According to PBE, CGePbSn (P3m1, #156) has an electronic DOS in a window of about ±0.2 eV centered on the Fermi energy of 0.449 states/eV per atom and an average Fermi velocity of 7.305 10⁵ m/s. At the PBEsol level, 4H-Ag shows an electronic DOS in a window of about ±0.2 eV centered on the Fermi energy of 0.273 states/eV per atom and an average Fermi velocity of 13.53 10⁵ m/s. According to LDA, PPbSeY (P4/mmm, #123) has an electronic DOS in a window of about ±0.2 eV centered on the Fermi energy of 0.044 states/eV per atom. When MnNiSb (half-Heusler, F-43m) at ambient pressure is measured, the ordered moment is 3.85 μB (for Mn, spin moment only, XMCD sum rules). At the PBE level, half-Heusler MnNiSb (F-43m, #216) (15 GPa) shows an electronic DOS in a window of about ±0.2 eV centered on the Fermi energy of 0.282 states/eV per atom, an average Fermi velocity of 7.261 10⁵ m/s, a spin polarization ratio near the Fermi energy of 53.03 % and a maximum atom-resolved spin moment of 3.422 μ_B. According to BLYP, Ge3LaRh (I4mm, #107) (biaxially strained by +2% in the (001) plane) has an electronic DOS in a window of about ±0.2 eV centered on the Fermi energy of 0.383 states/eV per atom. According to PBE, HgTiNSb (P3m1) (at 2 GPa) (remark: doubtful) has an electronic DOS in a window of about ±0.2 eV centered on the Fermi energy of 0.133 states/eV per atom. According to LDA, Sn2S3Se (P3m1) (on the lattice of W2S3Se) has an electronic DOS in a window of about ±0.2 eV centered on the Fermi energy of 0.486 states/eV per atom. According to PBEsol, MnNi2Pt (Pmm2, #25) (biaxially strained by -1% in the (001) plane) has an electronic DOS in a window of about ±0.2 eV centered on the Fermi energy of 1.116 states/eV per atom, an average Fermi velocity of 2.320 10⁵ m/s, a spin polarization ratio near the Fermi energy of -4.10 %, a maximum atom-resolved spin moment of 3.361 μ_B, a strain-induced change in total energy of 2.420 meV/atom and an average in-plane stress (σ_xx + σ_yy)/2 (tensile > 0) of -3.082 GPa. According to LDA, L12 Pd3Sc (Pm-3m, #221) has an electronic DOS in a window of about ±0.2 eV centered on the Fermi energy of 0.709 states/eV per atom and an average Fermi velocity of 3.597 10⁵ m/s. According to revPBE, AuGd2Sn4 (P-4m2, #115) has an electronic DOS in a window of about ±0.2 eV centered on the Fermi energy of 0.438 states/eV per atom, a spin polarization ratio near the Fermi energy of -2.82 % and a maximum atom-resolved spin moment of 7.120 μ_B. At the rSCAN level, SnSi3 (P3m1) (on the lattice of GeSi3) shows an electronic DOS in a window of about ±0.2 eV centered on the Fermi energy of 0.071 states/eV per atom. According to LDA, an atomically thin sheet of CdMoO6W has an electronic DOS in a window of about ±0.2 eV centered on the Fermi energy of 0.411 states/eV per atom. At the r2SCAN level, Au2Ga (I4/mmm) shows an electronic DOS in a window of about ±0.2 eV centered on the Fermi energy of 0.294 states/eV per atom and an average Fermi velocity of 10.79 10⁵ m/s. At the PBE level, rock-salt NTi (Fm-3m, #225) (biaxially strained by +3% in the (001) plane, cell otherwise fixed) shows an electronic DOS in a window of about ±0.2 eV centered on the Fermi energy of 0.464 states/eV per atom, an average Fermi velocity of 6.544 10⁵ m/s, a strain-induced change in total energy of 34.30 meV/atom and an average in-plane stress (σ_xx + σ_yy)/2 (tensile > 0) of 17.53 GPa. According to PBEsol, Be5Sc (P6/mmm, #191) (biaxially strained by -0.5% in the (0001) plane) has an electronic DOS in a window of about ±0.2 eV centered on the Fermi energy of 0.286 states/eV per atom. At the PBEsol level, Co3CrSi4 (R3, #146) shows an electronic DOS in a window of about ±0.2 eV centered on the Fermi energy of 0.874 states/eV per atom, a spin polarization ratio near the Fermi energy of -7.59 % and a maximum atom-resolved spin moment of 0.183 μ_B. At the PBE level, ordered Sr0.5Ca0.5MnBi2 (P4mm, #99) ([100] axis strained uniaxially by +1.2%) (remark: not the ground state; doubtful) shows an electronic DOS in a window of about ±0.2 eV centered on the Fermi energy of 0.687 states/eV per atom. According to revPBE, Sb2Sc3W3 (Amm2, #38) (2 GPa) has an electronic DOS in a window of about ±0.2 eV centered on the Fermi energy of 0.824 states/eV per atom. At the PBE level, CoFeNi5Pt (P4/mmm, #123) ([110] axis strained uniaxially by -1.2%) shows an electronic DOS in a window of about ±0.2 eV centered on the Fermi energy of 1.170 states/eV per atom, a spin polarization ratio near the Fermi energy of -67.55 %, a maximum atom-resolved spin moment of 2.874 μ_B, a strain-induced change in total energy of 1.506 meV/atom and a uniaxial stress σ (positive in tension) of -3.363 GPa. According to PBE+D3(BJ), Ca2P (R-3m) (-1.5% biaxial strain in the (0001) plane) has an electronic DOS in a window of about ±0.2 eV centered on the Fermi energy of 0.626 states/eV per atom, an average Fermi velocity of 2.934 10⁵ m/s, a strain-induced change in total energy of 3.403 meV/atom and an average in-plane stress (σ_xx + σ_yy)/2 (tensile > 0) of -1.123 GPa. At the PBEsol level, AsCrP (C2/m, #12) (shear strain of +4.5% between the [010] and [001] directions) shows an electronic DOS in a window of about ±0.2 eV centered on the Fermi energy of 0.252 states/eV per atom, a strain-induced change in total energy of 7.562 meV/atom and a shear stress of 3.966 GPa. At the r2SCAN level, Co2Si2Zr (I4/mmm, #139) (biaxially strained by +2% in the (001) plane) shows an electronic DOS in a window of about ±0.2 eV centered on the Fermi energy of 0.527 states/eV per atom. According to PBE, Co2RhTa (P4/mmm, #123) (biaxially strained by +1.5% in the (100) plane) has an electronic DOS in a window of about ±0.2 eV centered on the Fermi energy of 0.836 states/eV per atom, an average Fermi velocity of 3.034 10⁵ m/s, a strain-induced change in total energy of 6.590 meV/atom and an average in-plane stress (σ_xx + σ_yy)/2 (tensile > 0) of 5.294 GPa. When YAl2 (Fd-3m) is measured, the C11 is 171 GPa. According to PBE, YAl2 (Fd-3m) has an electronic DOS in a window of about ±0.2 eV centered on the Fermi energy of 0.591 states/eV per atom, an isotropic shear modulus μ (Hill approximation) of 59.77 GPa, a modulus of elasticity (Hill average) of 143.6 GPa, a C11 of 172.6 GPa, a C12 of 33.64 GPa and a C44 of 54.04 GPa. At the LDA level, As2NiV (Pmn21, #31) shows an electronic DOS in a window of about ±0.2 eV centered on the Fermi energy of 0.924 states/eV per atom and a maximum atom-resolved spin moment of 0.008 μ_B. As measured, Pd (Fm-3m) has a shear modulus of 46.15 GPa (cubic, 298 K), a Young's modulus of 112 GPa (in tension), a C11 of 222.13 GPa (single crystal, 293 K, ultrasonic) and a C12 of 177.1 GPa (single crystal, 293 K, ultrasonic). According to PBE, face-centered cubic Pd has an electronic DOS in a window of about ±0.2 eV centered on the Fermi energy of 2.226 states/eV per atom, an average Fermi velocity of 2.759 10⁵ m/s, an isotropic shear modulus μ (Hill approximation) of 42.82 GPa, a modulus of elasticity (Hill average) of 118.4 GPa, a C11 of 200.6 GPa and a C12 of 152.8 GPa. Experiment gives Mn3Si (Fm-3m) an ordered moment of 0.19 μB (D0_3, for Mn, 4.2 K, B/D sites). According to PBEsol, D03 Mn3Si (remark: doubtful) has an electronic DOS in a window of about ±0.2 eV centered on the Fermi energy of 0.932 states/eV per atom, an average Fermi velocity of 1.799 10⁵ m/s, a spin polarization ratio near the Fermi energy of 75.86 %, a maximum atom-resolved spin moment of 2.240 μ_B, a direction-averaged ω_p of 3.007 eV and a product of resistivity and electron mean free path, averaged over directions of 11.25 10⁻¹⁶ Ω m². According to r2SCAN, hcp Hf (P63/mmc, #194) (biaxially strained by -0.75% in the (10-10) plane) has an electronic DOS in a window of about ±0.2 eV centered on the Fermi energy of 0.653 states/eV per atom, an average Fermi velocity of 4.698 10⁵ m/s, a strain-induced change in total energy of 1.577 meV/atom and an average in-plane stress (σ_xx + σ_yy)/2 (tensile > 0) of -1.657 GPa. In the lab, Au (Fm-3m) shows a shear modulus of 29 GPa, a Young's modulus of 74.5 GPa (polycrystal, cast), a C11 of 196 GPa (single crystal) and a C12 of 157 GPa (fcc). At the PBE level, fcc Au shows an electronic DOS in a window of about ±0.2 eV centered on the Fermi energy of 0.292 states/eV per atom, an average Fermi velocity of 13.24 10⁵ m/s, an isotropic shear modulus μ (Hill approximation) of 18.32 GPa, a modulus of elasticity (Hill average) of 52.67 GPa, a C11 of 154.4 GPa and a C12 of 132.9 GPa. According to PBEsol, LaLiNi (P-62m, #189) ([0001] axis strained uniaxially by -2.4%) has an electronic DOS in a window of about ±0.2 eV centered on the Fermi energy of 0.632 states/eV per atom. According to PBEsol, Sb (Pm-3m) (at 2 GPa) (remark: doubtful) has an electronic DOS in a window of about ±0.2 eV centered on the Fermi energy of 0.462 states/eV per atom. According to PBEsol, NV (P63/mmc, #194) (biaxially strained by -3% in the (0001) plane, cell otherwise fixed) has an electronic DOS in a window of about ±0.2 eV centered on the Fermi energy of 0.344 states/eV per atom, an average Fermi velocity of 3.184 10⁵ m/s, a strain-induced change in total energy of 40.13 meV/atom and an average in-plane stress (σ_xx + σ_yy)/2 (tensile > 0) of -27.16 GPa.